According to PBEsol on rescaled r²SCAN geometries, H trapped at a vacancy of N in Ta5N6 (space group P63/mcm) (remark: not checked against measurements; the real crystal is probably full of vacancies, unlike this ideal one) has a common logarithm of the vacancy content per matrix atom that puts half of the H in H–vacancy complexes at 100 °C of -19.7, a common logarithm of the vacancy content per matrix atom that puts half of the H in H–vacancy complexes at 400 °C of -11.1 and a common logarithm of the vacancy content per matrix atom that puts half of the H in H–vacancy complexes at 800 °C of -7.2.